Computed values

| compound | symmetry | functional | mean Bader charge (Hf) [e] | mean Bader charge (Zr) [e] | mean Bader charge (Mn) [e] |
|---|---|---|---|---|---|
| MnZr2Hf3 | Cmmm, orthorhombic | r2SCAN meta-GGA | 0.35 | 0.32 | -1.70 |